NiNb2O6 in C2/m; r2SCAN+U; Vzz at the Ni nucleus 1.58 ×10²¹ V/m²; electric field gradient asymmetry η at the nickel nucleus 0.20; absolute value of the nuclear quadrupole coupling constant of nickel 6.20 MHz; highest NQR transition frequency for Ni 3.12 MHz
Ce4N2Te2Se in C2/m; r2SCAN+rVV10; Vzz at the Se nucleus 4.16 ×10²¹ V/m²; electric field gradient asymmetry η at the selenium nucleus 0.87
Sc8CuGa2 in C2/m; r²SCAN; Vzz at the Cu nucleus -1.50 ×10²¹ V/m²; electric field gradient asymmetry η at the copper nucleus 0.45; absolute value of the nuclear quadrupole coupling constant of copper 8.01 MHz; highest NQR transition frequency for Cu 4.13 MHz; Vzz at the Ga nucleus 3.54 ×10²¹ V/m²; electric field gradient asymmetry η at the gallium nucleus 0.84
Sr2MgZn2 in P4/mbm; r²SCAN; Vzz at the Sr nucleus 2.75 ×10²¹ V/m²; electric field gradient asymmetry η at the strontium nucleus 0.28; absolute value of the nuclear quadrupole coupling constant of strontium 20.3 MHz; highest NQR transition frequency for Sr 3.36 MHz; Vzz at the Mg nucleus 0.82 ×10²¹ V/m²; electric field gradient asymmetry η at the magnesium nucleus 0.00
ZnFeI4 in I-4; r2SCAN+U+rVV10; Vzz at the Zn nucleus 0.057 ×10²¹ V/m²; electric field gradient asymmetry η at the zinc nucleus 0.02; absolute value of the nuclear quadrupole coupling constant of zinc 0.169 MHz; highest NQR transition frequency for Zn 0.051 MHz; Vzz at the Fe nucleus 19.3 ×10²¹ V/m²; electric field gradient asymmetry η at the iron nucleus 0.00
La5Ir3In2 in I213; r²SCAN; Vzz at the In nucleus 6.22 ×10²¹ V/m²; electric field gradient asymmetry η at the indium nucleus 0.00; absolute value of the nuclear quadrupole coupling constant of indium 116 MHz; highest NQR transition frequency for In 19.4 MHz
CsTlGeSe2S in P-1; r2SCAN+rVV10; Vzz at the Ge nucleus 6.32 ×10²¹ V/m²; electric field gradient asymmetry η at the germanium nucleus 0.77; absolute value of the nuclear quadrupole coupling constant of germanium 30.0 MHz; highest NQR transition frequency for Ge 4.75 MHz; Vzz at the S nucleus -14.2 ×10²¹ V/m²; electric field gradient asymmetry η at the sulfur nucleus 0.65
BaLaCoTaO6 in Cm; r2SCAN+U; Vzz at the Ta nucleus -3.51 ×10²¹ V/m²; electric field gradient asymmetry η at the tantalum nucleus 0.40; absolute value of the nuclear quadrupole coupling constant of tantalum 269 MHz; highest NQR transition frequency for Ta 56.7 MHz
BaTcO4Cl in C2/m; r²SCAN; Vzz at the Ba nucleus -5.26 ×10²¹ V/m²; electric field gradient asymmetry η at the barium nucleus 0.28; absolute value of the nuclear quadrupole coupling constant of barium 30.0 MHz; highest NQR transition frequency for Ba 15.2 MHz; Vzz at the Tc nucleus -2.79 ×10²¹ V/m²; electric field gradient asymmetry η at the technetium nucleus 0.45
Zr2Ru5GeSi2 in P4/mbm; r²SCAN; Vzz at the Zr nucleus 6.09 ×10²¹ V/m²; electric field gradient asymmetry η at the zirconium nucleus 0.71; absolute value of the nuclear quadrupole coupling constant of zirconium 25.9 MHz; highest NQR transition frequency for Zr 7.20 MHz; Vzz at the Ge nucleus 7.16 ×10²¹ V/m²; electric field gradient asymmetry η at the germanium nucleus 0.00
V2ReSi in Ama2; r²SCAN; Vzz at the Re nucleus 13.8 ×10²¹ V/m²; electric field gradient asymmetry η at the rhenium nucleus 0.24; absolute value of the nuclear quadrupole coupling constant of rhenium 647 MHz; highest NQR transition frequency for Re 192 MHz; Vzz at the Si nucleus 0.65 ×10²¹ V/m²; electric field gradient asymmetry η at the silicon nucleus 0.80
ZrNbRu2 in P4/mmm; r²SCAN; Vzz at the Zr nucleus -0.46 ×10²¹ V/m²; electric field gradient asymmetry η at the zirconium nucleus 0.00; absolute value of the nuclear quadrupole coupling constant of zirconium 1.98 MHz; highest NQR transition frequency for Zr 0.593 MHz; Vzz at the Nb nucleus -0.27 ×10²¹ V/m²; electric field gradient asymmetry η at the niobium nucleus 0.00
C18H14N4OS in P21; r2SCAN+rVV10; Vzz at the O nucleus -14.5 ×10²¹ V/m²; electric field gradient asymmetry η at the oxygen nucleus 0.26; absolute value of the nuclear quadrupole coupling constant of oxygen 8.98 MHz; highest NQR transition frequency for O 2.66 MHz; Vzz at the S nucleus 16.6 ×10²¹ V/m²; electric field gradient asymmetry η at the sulfur nucleus 0.96
ordered SnTe0.5Se1.5 in Pm; r2SCAN+rVV10; Vzz at the Te nucleus 5.34 ×10²¹ V/m²; electric field gradient asymmetry η at the tellurium nucleus 0.37
Mg3Ag2Ga4 in C2/m; r²SCAN; Vzz at the Ag nucleus 9.63 ×10²¹ V/m²; electric field gradient asymmetry η at the silver nucleus 0.24
CrTiSe4 in P2/m; r2SCAN+rVV10; Vzz at the Cr nucleus 2.61 ×10²¹ V/m²; electric field gradient asymmetry η at the chromium nucleus 0.61; absolute value of the nuclear quadrupole coupling constant of chromium 9.47 MHz; highest NQR transition frequency for Cr 5.02 MHz; Vzz at the Ti nucleus -2.37 ×10²¹ V/m²; electric field gradient asymmetry η at the titanium nucleus 0.10
TlAg2TeBr8 in P2/m; r2SCAN+rVV10; Vzz at the Tl nucleus -18.7 ×10²¹ V/m²; electric field gradient asymmetry η at the thallium nucleus 0.49; Vzz at the Ag nucleus 2.76 ×10²¹ V/m²; electric field gradient asymmetry η at the silver nucleus 0.27; Vzz at the Te nucleus 4.46 ×10²¹ V/m²; electric field gradient asymmetry η at the tellurium nucleus 0.70
Hf4Ga2CN in P-3m1; r²SCAN; Vzz at the N nucleus -0.44 ×10²¹ V/m²; electric field gradient asymmetry η at the nitrogen nucleus 0.00; absolute value of the nuclear quadrupole coupling constant of nitrogen 0.218 MHz; highest NQR transition frequency for N 0.163 MHz
Ti6ZnIn in Pm-3; r²SCAN; Vzz at the Ti nucleus 3.58 ×10²¹ V/m²; electric field gradient asymmetry η at the titanium nucleus 0.14; absolute value of the nuclear quadrupole coupling constant of titanium 21.4 MHz; highest NQR transition frequency for Ti 4.58 MHz; Vzz at the Zn nucleus 0.20 ×10²¹ V/m²; electric field gradient asymmetry η at the zinc nucleus 0.81
Fr2KPuBr6 in Fm-3m; r2SCAN+U; Vzz at the Br nucleus 6.40 ×10²¹ V/m²; electric field gradient asymmetry η at the bromine nucleus 0.04; absolute value of the nuclear quadrupole coupling constant of bromine 47.8 MHz; highest NQR transition frequency for Br 23.9 MHz
Sr2AgAu3Al4 in P-4m2; r²SCAN; Vzz at the Sr nucleus 2.19 ×10²¹ V/m²; electric field gradient asymmetry η at the strontium nucleus 0.12; absolute value of the nuclear quadrupole coupling constant of strontium 16.2 MHz; highest NQR transition frequency for Sr 2.69 MHz; Vzz at the Ag nucleus 2.66 ×10²¹ V/m²; electric field gradient asymmetry η at the silver nucleus 0.00
FeAl2 in Pnma; r²SCAN; Vzz at the Fe nucleus 3.39 ×10²¹ V/m²; electric field gradient asymmetry η at the iron nucleus 0.84
LaAg2F11 in Ibam; r²SCAN; Vzz at the Ag nucleus -33.3 ×10²¹ V/m²; electric field gradient asymmetry η at the silver nucleus 0.05; Vzz at the La nucleus 5.72 ×10²¹ V/m²; electric field gradient asymmetry η at the lanthanum nucleus 0.68; absolute value of the nuclear quadrupole coupling constant of lanthanum 28.5 MHz; highest NQR transition frequency for La 5.81 MHz
Pd3AuB in C2/m; r²SCAN; Vzz at the B nucleus -0.58 ×10²¹ V/m²; electric field gradient asymmetry η at the boron nucleus 0.09; absolute value of the nuclear quadrupole coupling constant of boron 0.573 MHz; highest NQR transition frequency for B 0.287 MHz